Computed values

formula	case	method	remark	result
monoclinic HfO2	interstitial boron atom, M_tot = 0 μ_B at q = +3, M_tot = 1 μ_B at q = +2, metastable state at q = +3	DFT-HSE06	one charge is never the lowest (negative U)	generalized coordinate change ΔQ, charge states +3/+2 3.19 amu^½ Å; largest atomic displacement between the +3 and +2 charge states 0.44 Å
beta-Si3N4	carbon–hydrogen defect pair (C(Si)–H(i)), M_tot = 1 μ_B at q = -2, M_tot = 0 μ_B at q = -3, metastable state at q = -2	DFT-r2SCAN	one charge is never the lowest (negative U)	generalized coordinate change ΔQ, charge states -2/-3 4.18 amu^½ Å; largest atomic displacement between the -2 and -3 charge states 0.49 Å